Computed values

## unsupported 6-cation-layer (001) slab cleaved from ferroelectric o-ZrO2 (Pca21), polar axis: c, cell area: 27 Å², HCl uptake: 2 per face per cell, face labels: as-cut polarization
PBEsol on r2SCAN+rVV10 geometries results
remark: not checked against measurements; the film left that phase as it relaxed, and what it became depends on the search; sensitive to the arrangement of H
vacuum level at the polarization's positive face minus that at its negative face: -0.01 eV

## a free-standing (001) film of 6 cation layers cut from polar orthorhombic (Pca21) Hf0.5Zr0.5O2, polar axis c, Hf and Zr in alternate planes, with 3 H2O taken up on each face and 1 × (H⁺ taken off on the positive face and H⁺ added on the negative face) per 26 Å² cell
r2SCAN on r2SCAN+rVV10 geometries results
remark: not checked against measurements; some molecules are loosely bound and turn easily; sensitive to the arrangement of H
vacuum level at the polarization's positive face minus that at its negative face: 0.93 eV

## unsupported 8-cation-layer (011) slab cleaved from ferroelectric o-HfO2 (Pca21), polarization along c, HF adsorbed on both sides, 3 per side per 37 Å² surface cell
r2SCAN+rVV10 results
remark: not checked against measurements; sensitive to the arrangement of H
vacuum level at the polarization's positive face minus that at its negative face: -1.75 eV